Calculations on the band of the symmetric Si-C stretch of CH3 bonded to Si (mixed with the symmetric Si-O stretch of O bonded to two Si; one mode per cell) at the reacting site before the step O-SiMe3* + AlMe3 → O-AlMe2* + SiMe4 (earlier: SiMe3(NMe2) binds at O-H and loses NMe2 as HNMe2) on low-cristobalite SiO<sub>2</sub>(101) (single-silanol coverage: 4.9 nm⁻²) (1.6 nm² cell) with rev-vdW-DF2 yield an avg. bond length (stretching bonds) of 1.871 angstrom.
Calculations on the Ta-H pair (Ta<sub>Hf</sub>–H<sub>i</sub>) in HfO<sub>2</sub> (#29) (charge -3, spin 1/2, about C1 symmetry, nucleus: Hf with 7 O at 2.04 to 2.27 Å, 3.47 Å from the atom with the most spin) with DD-PBE0 on HSE06 geometries (remark: hardly checked against measurements for such a metal; the electron may be partly the host's own; the isotropic part lacks core polarization) yield an A<sub>iso</sub>(¹⁷⁷Hf) of 16.1 MHz and a ¹⁷⁷Hf anisotropic hyperfine parameter b (A∥ = a + 2b) of 0.25 MHz.
With HSE06-D3(BJ)//r²SCAN+rVV10, we obtain for the reaction Si3H8(g) → SiH(SiH3)2* + H* (dissociative adsorption; SiH(SiH3)2 goes to the Si adatom and H to the Si rest atom) at an adatom and the nearest rest atom (bare Si and bare Si) on clean Si(111)-2×2 with adatoms (1.54 nm² cell) (remark: r2SCAN+rVV10 missed its lab check on barriers) an activation energy from the adsorbed state of 0.57 eV, a TS energy relative to isolated reactants of -0.07 eV, a reverse barrier of 2.41 eV and an overall barrier E<sub>b</sub> (biggest climb from any state to a downstream state in the energy diagram) of 0.57 eV.
Calculations on vanadium substituting for Si in 4H-SiC (4H polytype, charge -1, spin 1, on the quasi-cubic site of Si, about C3v symmetry, nucleus: C with 3 Si at 1.84 to 1.85 Å and 1 V at 2.03 Å, 2.03 Å from the atom with the most spin, mean of 3 alike) with hybrid DFT (HSE06) yield a ¹³C hyperfine A-tensor eigenvalue closest to zero of -11.7 MHz, a principal ¹³C hyperfine coupling constant of intermediate magnitude of -12.6 MHz, an A(¹³C) principal value (largest in magnitude) of -13.1 MHz and a core spin-polarisation contribution to the ¹³C Fermi contact term of 1.78 MHz.
Calculations on the aqueous cleavage of the Hf-O bond of Hf(OH)3-OY(OH)2(H2O) (a cluster model of doped or mixed HfO2) by water (3 further explicit waters, in pure water, hydrolysis) with LC-ωPBE-D3(BJ)/SMD//B3LYP-D4 (remark: this method missed its lab check; includes the metal's uptake of water; the metal may hold too few waters; forms with a further bridge, which can be much lower, were left out) yield a Gibbs free energy of activation for Hf–O bond cleavage at 25 °C relative to the separated reactants of -62.8 kJ/mol and a Gibbs free energy change from the separated reactants to the product complex at 25 °C of -80.9 kJ/mol.
Calculations on Cu substituting for Ti (Cu<sub>Ti</sub>) in tetragonal TiSrO<sub>3</sub> (#140) (net spin 1 μB at charge +2 and 0 μB at charge +1) with DD-r²SCAN + one-dimensional multiphonon theory with HSE06 coupling (remark: a lower electronic state was found; depends on the cell's size; may include a distortion of the host itself; from an extrapolated curve; other routes probably dominate; such values missed their lab check badly, and real capture can be far faster) yield a direct multiphonon hole capture cross-section at 300 K, charge state +1 of 4.5e-17 cm².
With r²SCAN+rVV10//rev-vdW-DF2, we obtain for CHOH adsorbed on Ru(0001) precovered with 1.3 dmpd per nm² (1.59 nm² cell, dmpd: 2,4-dimethylpentadienyl) (remark: the same calculation in rev-vdW-DF2 missed its lab check on clean surfaces; an adsorbed state may be short-lived) a formation energy referenced to gas-phase CH<sub>4</sub>, H<sub>2</sub>O and H<sub>2</sub> of 1.36 eV.
With HSE06 on r²SCAN geometries, we obtain for a Ga atom (bonded to 4 O at 1.82 to 1.85 Å) in Ga<sub>2</sub>O<sub>3</sub> with an amorphous structure (defect-free, quenched sample 6) (remark: such values missed their lab check; a learned potential made the glass) a ⁷¹Ga quadrupole coupling constant (C_Q) of -17.6 MHz.